Simulation summary

DD-PBE0 on HSE06 geometries predicts that a Mg–N defect pair (Mg_Ti–N_O) in anatase TiO2 (I41/amd) (charge 0, spin 1/2, about Cs symmetry, nucleus: Ti with 5 O at 1.77 to 2.06 Å and 1 N at 2.02 Å, 2.02 Å from the atom with the most spin) (remark: the sign means little, as η is near 1) has a quadrupole coupling eQVzz/h of ⁴⁷Ti of 37.9 MHz.
r²SCAN on HSE06 geometries predicts that a Ti interstitial defect in ZB GaAs (charge +2, spin 1, about C3v symmetry, nucleus: Ti with 4 Ga at 2.66 to 2.71 Å and 6 As at 2.79 to 2.87 Å, part of the defect and with the most spin) (remark: not checked against measurements) has a quadrupole coupling eQVzz/h of ⁴⁷Ti of 21.5 MHz.
HSE06 gives Ti on Hf's site next to interstitial F in monoclinic HfO2 (P21/c) (charge -2, spin 1/2, about C1 symmetry, nucleus: Ti with 7 O at 1.97 to 2.39 Å, part of the defect and with the most spin) (remark: not checked against measurements) a quadrupole coupling eQVzz/h of ⁴⁷Ti of 41.4 MHz and a field-gradient asymmetry η of 0.02.
r²SCAN on HSE06 geometries predicts that a C–Ti defect pair (C_Si–Ti_Si) in β-Si3N4 (P63/m) (charge +1, spin 1/2, about C1 symmetry, nucleus: Ti with 4 N at 1.85 to 1.97 Å, part of the defect, 3.33 Å from the atom with the most spin) (remark: not checked against measurements) has a quadrupole coupling eQVzz/h of ⁴⁷Ti of 40.3 MHz.
PBEsol on HSE06 geometries gives a Ca–Ti defect pair (Ca_Zr–Ti_Zr) in m-ZrO2 (charge -1, spin 1/2, about C1 symmetry, nucleus: Ti with 6 O at 1.84 to 2.15 Å, part of the defect, 2.83 Å from the atom with the most spin) (remark: not checked against measurements; this charge is never the stable one) a quadrupole coupling eQVzz/h of ⁴⁷Ti of -18.4 MHz.
DD-PBE0 on HSE06 geometries predicts that La on Hf's site next to Ti on Hf's site in HfSiO4 (I41/amd) (charge +1, spin 1, about C1 symmetry, nucleus: Ti with 7 O at 1.91 to 2.10 Å, part of the defect, 3.03 Å from the atom with the most spin) (remark: not checked against measurements) has a quadrupole coupling eQVzz/h of ⁴⁷Ti of -14.4 MHz.
HSE06 gives a W-on-Ti substitution in tetragonal SrTiO3 (charge +1, spin 1/2, about C1 symmetry, nucleus: Ti with 6 O at 1.89 to 2.00 Å, 3.92 Å from the atom with the most spin) (remark: not checked against measurements; some of the distortion may be the host's own) a quadrupole coupling eQVzz/h of ⁴⁷Ti of 7.89 MHz and a field-gradient asymmetry η of 0.79.